Task: estimate the HSE06 result for tetragonal MnSr2TeO6 (I4/m, tetragonal).
Answer: calculated Eg 2.48 eV

Q: What does r2SCAN give for rhombohedral Ag3AsSe3 (R3c, rhombohedral)?
A: The calculated Eg is 1.02 eV.

Q: What does r2SCAN give for SrLa3Co8P8 (P4/mmm)?
A: The incompressibility is 112 GPa.

Q: What does r²SCAN+U give for orthorhombic TiMnO3 (Pnma, orthorhombic)?
A: The net magnetic moment μ is 0.00 μ_B/atom.